With HSE06 hybrid DFT, we obtain for In incorporated on the Ga sublattice neighboring the N vacancy in wurtzite gallium nitride (P6₃mc) (charge +2, spin 1/2, about Cs symmetry, nucleus: Ga with 4 N at 1.92 to 1.95 Å, 3.22 Å from the atom with the most spin) a ⁶⁹Ga quadrupolar coupling constant CQ of 9.35 MHz, an asymmetry parameter of the electric-field-gradient (EFG) tensor of 0.65, a local spin population from Voronoi analysis of 0.002 electrons, an atomic s spin population ρs (PAW sphere) of 0.001 electrons and a site-projected net spin of p character (PAW sphere) of -0.001 electrons.

Calculations on Re on Ga's site in β-Ga2O3 (C2/m) (charge +2, spin 1, on the Ga site with 6 O at a mean 2.00 Å, about C1 symmetry, nucleus: Ga with 4 O at 1.81 to 1.90 Å, 3.42 Å from the atom with the most spin) with DD-PBE0 on HSE06 geometries yield a ⁶⁹Ga quadrupolar coupling constant CQ of 31.0 MHz and a local spin population from Voronoi analysis of 0.005 electrons.

Calculations on Ga on Si's site next to Ge on Si's site in α-quartz SiO2 (P3221) (charge +1, spin 1, about C1 symmetry, nucleus: Ga with 4 O at 1.73 to 1.95 Å, part of the defect, 1.95 Å from the atom with the most spin) with PBEsol on HSE06 geometries (remark: not a gapped ground state in this method) yield a ⁶⁹Ga quadrupolar coupling constant CQ of -46.4 MHz and a local spin population from Voronoi analysis of -0.010 electrons.

With DD-PBE0 on HSE06 geometries, we obtain for Ga on Mg's site next to Ti on Mg's site in MgO (Fm-3m) (charge -1, spin 1, about C2v symmetry, nucleus: Ga with 6 O at 2.18 to 2.43 Å, part of the defect, 2.74 Å from the atom with the most spin) a ⁶⁹Ga quadrupolar coupling constant CQ of -16.8 MHz and a local spin population from Voronoi analysis of -0.005 electrons.